Computed values

Cs2Pa2S7Sr (I4/mmm) by r2SCAN+rVV10 → basal-plane hole effective mass 0.88 m0, hole effective mass along the c axis 22 m0
Na2Rb2Te4Th (C2/m) by r2SCAN+rVV10 → b-axis hole mass mh,b 0.50 m0, hole band mass in a direction inclined at 9° to [100] 3.1 m0, hole eff. mass (9° from ab-plane normal) 13 m0